Calculated properties

Calculations on CH3CCHC(CH2)O adsorbed on the Mo(110) surface with rev-vdW-DF2 yield a d_min(C–Mo), adsorbate C to surface Mo of 2.21 angstrom, a d_min(O–Mo), adsorbate O to surface Mo of 2.13 angstrom, a longest C-C bond length in the adsorbate of 1.52 angstrom and a C–O bond length in the adsorbate of 1.37 angstrom.